First-principles data

MoI2* + H* → MoI* + HI* on Si-terminated Mo5Si3(110)
functional: optB88-vdW//rev-vdW-DF2
remark: this method puts whole depositions too far uphill
reaction energy with each species adsorbed separately: 2.60 eV

aqueous Ge(OH)3-OGe(OH)3 + H3PO4 reaction (Ge–O cleavage, GeO2 cluster model), 2 added explicit waters, c(etchant) = 1 mol/L, along the associative path
functional: PBE0-D3(BJ)/SMD//B3LYP-D4
remark: this method missed its lab check; the change with temperature is unreliable
common logarithm of the transition-state theory (TST) rate per bond per second in 1 molar etchant at 80 °C: 6.7
common logarithm of the transition-state theory (TST) rate per bond per second in 1 molar etchant at 160 °C: 5.7

a-Ga-Zn-O (cation ratio Ga:Zn = 1:5), O atom (bonded to 4 Zn; to 5 Zn without the defect; 3.74 Å from the defect) at interstitial H (charge -1; as a hydroxyl; nearest metals Zn at 2.3 Å, Zn at 2.4 Å, Zn at 2.6 Å, Ga at 2.6 Å and Zn at 2.6 Å)
functional: LAK on r²SCAN geometries
remark: such values missed their lab check; a learned potential made the glass; metals trap two of the electrons, and in HSE06 such forms are almost never as stable as charge +1; includes a lasting rearrangement of the glass; the sign means little, as η is near 1
C_Q (e²qQ/h) of ¹⁷O: -1.90 MHz

the fourth transition state in the aqueous cleavage of the Si-O bond of SiF3-OSi(OH)3 (a cluster model of SiO2) by HF2⁻, 6 further explicit waters, etchant at 1 mol/L, associative path; at this point: Si-O breaks
functional: B3LYP-D4/C-PCM
Si–O distance to the leaving group: 3.101 Å
modulus of the imaginary frequency ω_i: 41 cm-1